With GGA-PBEsol, we obtain for vanadium iron bismuth arsenide (V₄Fe₄BiAs₃) (space group P4̄3m) a bulk modulus K of 192 GPa.
With GGA-PBEsol, we obtain for the (001) facet of cadmium oxide (space group Fm3̄m) (9.4 Å thick) a D(E) averaged from about 0.2 eV below to about 0.2 eV above EF of 0.064 states/eV per atom.
Calculations on an atomically thin sheet of BiSbTe₃ (space group R3m) (3 ML) with PBEsol+D3 (remark: doubtful) yield an ionisation energy of 4.85 eV.
With rev-vdW-DF2, we obtain for the (100) facet of zirconium platinum silicide (ZrPtSi₂) (space group Pmn2₁) (8.1 Å thick) a D(E) averaged from about 0.2 eV below to about 0.2 eV above EF of 0.381 states/eV per atom.
Calculations on a neutral Ga interstitial in Ga3AsSb2 (space group P3m1) (24-atom cell, from the pure elements) with GGA-PBE yield a ΔEf of 1.50 eV.
With GGA-PBEsol, we obtain for potassium lithium tin nitride (KLiSnN₂) (space group P4̄m2) a single-crystal elastic constant C13 of 27.87 GPa, a single-crystal elastic constant C33 of 86.57 GPa, a single-crystal elastic constant C44 of 4.54 GPa and a Poisson's ratio from the Hill-averaged bulk and shear moduli of 0.342.
With r2SCAN+D3(BJ), we obtain for HfZrS4 (space group C2/m) a calculated largest gap near EF of 1.223 eV and a calculated E_LUMO − E_HOMO of 1.223 eV.
With HSE06@PBE, we obtain for the (110) facet of monoclinic indium germanate (15.9 Å thick) an electron affinity of 5.62 eV.
With MACE-MPA-0 (machine-learned potential), we obtain for AgCuIn4 (space group I422) (remark: without LO-TO splitting) a highest Γ-point phonon frequency of 160 cm-1.
With GGA-PBE, we obtain for a neutral O vacancy (site 1 of 4) in BaSrTi2O6 (space group P4mm) (30-atom cell) an average outward relaxation of the first-neighbor shell around the defect of 0.135 Å and a largest displacement of a host atom of 0.151 Å.
With BLYP, we obtain for a substitutional molybdenum impurity at the zirconium site (Mo_Zr) in cobalt zirconium silicide (Co₂ZrSi₂) (space group I4/mmm) (1 of 5 replaced) a D(E) averaged from about 0.4 eV below to about 0.4 eV above EF of 0.587 states/eV per atom.
Calculations on the (110) facet of molybdenum tetraboride (space group Immm) (5.1 Å thick) with GGA-PBE yield a mean nearest-neighbour distance of 1.806 Å, a slab thickness d between the centres of the outermost atoms of 3.107 Å and a minimum distance between any two atoms of 1.692 Å.